sodium lithium gold iodide NaLi2AuI4 in I-42m
functional: PBEsol
elastic stiffness constant C13: 16.50 GPa
elastic stiffness constant C33: 19.57 GPa
elastic stiffness constant C44: 5.77 GPa
Poisson's ratio (Hill): 0.406
polycrystalline longitudinal sound velocity: 2.243 km s⁻¹
transverse sound velocity vt of the polycrystalline aggregate: 0.891 km s⁻¹

indium aluminum nitride InAlN2 in P3m1, uniaxial strain ε = -0.75% along [0001]
functional: HSE06
computed energy band gap: 1.8 eV
experimental value: Al0.5In0.5N (alloy, wurtzite, P63mc): optical gap 2.56 eV (film, sputtered on sapphire, degenerate n-type 10^20-10^21 cm-3, Burstein-Moss shifted)

KBrF6 in R-3, on the lattice of KClF6
functional: r²SCAN+D4
low-frequency dielectric constant: 7

AsCaH in Pnma
functional: TASK
remark: doubtful
average electron effective mass: 0.82 m0

titanium silicide TiSi in Cmcm
functional: r²SCAN+D3(BJ)+SOC
D(E) averaged from about 0.4 eV below to about 0.4 eV above EF: 0.423 states/eV per atom

Mo2CuRh in P4/mmm, on the lattice of Mo2IrRh
functional: PBEsol
ab-plane ρ × λ: 6.600 10⁻¹⁶ Ω m²
(ρλ)_c: 6.909 10⁻¹⁶ Ω m²

AsAuCO in P2_1/m
functional: r²SCAN+D3(BJ)
cell volume per atom: 21 A^3/atom

Zr3HfCN3 in P4mm
functional: PBEsol
cell volume per atom: 12 A^3/atom